First-principles data

We ran SevenNet-0 (machine-learned potential) on neutral v_Cu (3-fold site) in covellite copper monosulfide in P6_3/mmc, No. 194 (S-rich environment, 36 atoms per supercell) and found that its formation energy is 0.3 eV.
We ran PET-OMat-S+D3(BJ) (machine-learned potential) on a neutral P-on-B antisite (site 2 of 2) in AlB2P3 in P3m1 (24-atom cell, from the pure elements) and found that its formation energy is 2.0 eV.
When a neutral In vacancy in chalcopyrite LiInTe2 in I-42d (32-atom cell, from the pure elements) is calculated with DFT-LDA (remark: doubtful: it includes the strain energy of another functional's geometry), the formation energy is 3.0 eV.
We ran MACE-MPA-0+D3(BJ) (machine-learned potential) on a neutral O vacancy (next to 2 Sc) in ScPb2NbO6 in Amm2 (30-atom cell, from the pure elements) and found that its formation energy is 4.6 eV.